{"formula": "reactant complex of the gas-phase oxidative addition Ir(MeCp) + SiH2Cl2 → Ir(SiH2Cl)(MeCp)Cl", "case": "triplet state", "xc": "ωB97X-D3(BJ)", "Si-Cl internuclear distance for the bond broken in going from reactants to products [Å]": 2.05, "MBO(Si–Cl) for the bond broken during the reaction": 1.14, "separation of the iridium and silicon atoms between which the reaction forms a bond [Å]": 5.29, "MBO of the Ir–Si bond that forms in the reaction": 0.00, "separation of the iridium and chlorine atoms between which the reaction forms a bond [Å]": 5.69, "MBO of the Ir–Cl bond that forms in the reaction": 0.00}